DFT results

transition-state theory on HSE06-D3(BJ)//r²SCAN+rVV10 predicts that the reaction PH3(g) → PH2* + H* (dissociative adsorption) at the two atoms of one dimer (bare Si and bare Si) on otherwise chlorine-terminated Si(001) 2x1 surface (periodic surface cell, 2.36 nm²) (remark: r2SCAN+rVV10 missed its lab check on barriers) has a log10 k (s⁻¹) for barrier crossing from the adsorbed state, 400 °C of 7.5, a log10 k (s⁻¹) for barrier crossing from the adsorbed state, 600 °C of 8.7, a log10 k (s⁻¹) for barrier crossing from the adsorbed state, 800 °C of 9.4 and a log10 k (s⁻¹) for barrier crossing from the adsorbed state, 1000 °C of 9.9. CCSD(T)//PBE0-D3(BJ) predicts that the gas-phase reaction MoF4 + SiH4 → MoHF3 + SiH3F (remark: not checked against measurements) has a ΔrH(298 K) of -59.1 kJ/mol.